First-principles data

GGA-PBEsol run on KClF₆ (space group R3̄, rhombohedral), Se-for-Cl substitution (Se_Cl), 1/4 substitution finished: energy of substitution = -5.62 eV
HSE06 hybrid DFT run on Li₅CuO₄ (space group C2/m, monoclinic) finished: shortest interatomic distance d_min = 1.840 angstrom
PBE0 run on K₂Li₂RhO₄ (space group C2/m, monoclinic), Na-for-Li substitution (Na_Li), dopant: Na, 12.5% (remark: doubtful) finished: theoretical widest DOS gap near the Fermi level EF = 1.980 eV, theoretical HOMO-LUMO energy gap ΔEHL = 1.980 eV
TASK run on pyrite-type PtN₂, Mo-for-Pt substitution (Mo_Pt), 1/16 substitution (remark: doubtful: the moment doesn't fit the electron count, so bands are partly filled on this k-mesh) finished: cell spin magnetic moment = 2.54 μB, largest atomic spin magnetic moment = 2.314 μB
r2SCAN meta-GGA run on inverse spinel Co₂TiO₄ (space group Imma, orthorhombic), Zr-for-Ti substitution (Zr_Ti), 1/4 substitution (remark: not the ground state) finished: cell spin magnetic moment = 24 μB, largest atomic spin magnetic moment = 2.629 μB
GGA-PBEsol run on ScRuAl₅ (space group P4/mmm, tetragonal), Au-for-Ru substitution (Au_Ru), 1/4 substitution finished: mean density of states in a window of roughly ±0.4 eV centred on EF = 0.334 states/eV per atom
GGA-PBEsol run on GdBiO3 (space group Cm) finished: E_form = -2.34 eV/atom
GGA-PBEsol run on Heusler TaNi₂Al(110) surface, t_film = 12.6 Å finished: theoretical energy gap = 0.00 eV [experimental value: bulk TaNi2Al (Heusler, Fm-3m): band gap 0 eV (a metal, no gap)]
mBEEF run on ZrNbSb(001) surface (space group I4/mmm, tetragonal), t_film = 22.3 Å finished: electron work function = 3.51 eV
GGA-PBEsol run on SrMgRh₄ (space group F4̄3m, cubic), neutral O in an interstitial position (Oᵢ), 24-atom supercell, elemental reference states finished: defect formation enthalpy ΔHf = -1.69 eV
r2SCAN meta-GGA run on La₅Al₂Sn (space group I4/mcm, tetragonal) finished: mean density of states in a window of roughly ±0.4 eV centred on EF = 1.000 states/eV per atom
MS-B86bl run on FrRb₃Se₂ (space group P4̄m2, tetragonal), neutral Rb vacancy defect (Vac_Rb) (site 1 of 3), 24-atom supercell, elemental reference states (remark: doubtful: it includes the strain energy of another functional's geometry) finished: defect formation enthalpy ΔHf = 2.20 eV